Calculated properties

Formula	System	Theory	Remark	Result
aqueous oxidation of the Si-Ge bond in SiH(GeH3)2-GeH3, a cluster model of SiGe, by peracetic acid with HF	3 extra waters included explicitly, relative to the preassociated etchant at 1 M, single-step oxidation path	ωB97M-V/C-PCM//B3LYP-D4	this method missed its lab check; the change with temperature is unreliable; ωB97M-V's barriers for Ge and SiGe are far above those from measured etch rates	log10 of the Eyring rate per bond in s⁻¹ (80 °C, 1 mol/L of preassociated etchant) -7.8
a-GaZnO (Ga:Zn = 1:2)	Zn atom (bonded to 5 O; 2.62 Å from the defect) at an O vacancy (charge +2; the missing O was bonded to 4 Zn; nearest metals Zn at 2.2 Å, Zn at 2.6 Å, Zn at 2.8 Å, Ga at 3.1 Å and Zn at 3.3 Å)	LAK on r2SCAN geometries	such values missed their lab check; a learned potential made the glass; includes a lasting rearrangement of the glass	quadrupole coupling C_Q of ⁶⁷Zn 22.4 MHz
hydroxylated (101) face of α-cristobalite SiO2 with 4.9 OH nm⁻² present as single silanols	band of the bend of CH bonded to two C and Ru (the 8th highest in wavenumber of 8 such; 2 modes per cell) at the reacting site after the step Ru(chd)(CO)3 → Ru(chd)(CO)2* + CO (chd = 1,3-cyclohexadiene), 1.6 nm² surface cell	r2SCAN+rVV10	not checked against measurements; the product may have lower forms	infrared intensity (per cell, field normal to the surface) 21 km/mol
β-N4Si3	Hg atom occupying a Si lattice site (HgSi), charge -1, spin 1/2, about Cs symmetry, nucleus: Hg with 4 N at 2.07 to 2.16 Å, part of the defect, 2.16 Å from the atom with the most spin	DFT-HSE06	the isotropic part lacks core polarization	isotropic ¹⁹⁹Hg hyperfine coupling a -1016 MHz; axial ¹⁹⁹Hg hyperfine coupling b (A∥ = a + 2b) 153 MHz